{"formula": "orthorhombic ruthenium cobalt platinum silicide RuCo3PtSi10", "sg": "Imm2, #44", "xc": "PBEsol", "density of electronic states g(E) within roughly 0.4 eV on either side of the Fermi level [states/eV per atom]": 0.383}